{"formula": "Rb2CsRuF6", "sg": "Fm-3m", "xc": "MN15-L", "magnetization M [μ_B/atom]": 0.10}